Crystal & Case & Theory & Remark & Valence band maximum below the vacuum level [eV] \\
\hline
W$_{2}$MoS$_{4}$Se$_{2}$ & isolated sheet & HSE03 & doubtful & 6.11 \\
SnO & sheet & PBEsol & - & 5.43 \\
Mg$_{2}$SiSe$_{6}$S & isolated sheet, +0.75% biaxial strain in its plane & PW91 & doubtful: the cells may differ in a second way, such as a distortion that only some of them made, so their differences needn't come from the stated change & 6.05 \\
MoS2 & sheet, +1.5% biaxial strain in its plane & PBEsol & - & 5.93 \\
Zr$_{2}$SnPtS$_{8}$ & isolated sheet & LAK & - & 6.72 \\
Pb4Te3Se & sheet & r2SCAN+rVV10 & doubtful & 4.79 \\
PbP & isolated sheet & PBE & - & 5.32 \\
tungsten ditelluride & isolated sheet, -3% uniaxial strain along a shortest lattice vector & SCAN & - & 4.77 \\
TiSnS$_{4}$ & isolated sheet, +1.2% biaxial strain in its plane & HSEsol & - & 7.11 \\
Ge$_{2}$SSe & isolated sheet & PBE & - & 4.35 \\
HfPtS$_{2}$Te$_{2}$ & isolated sheet, +3% uniaxial strain in its plane, at right angles to a shortest lattice vector, other dimensions held & PBEsol & doubtful & 3.92 \\
Hf$_{2}$TiSnS$_{8}$ & isolated sheet, +3.2% biaxial strain in its plane & PBE & - & 6.52 \\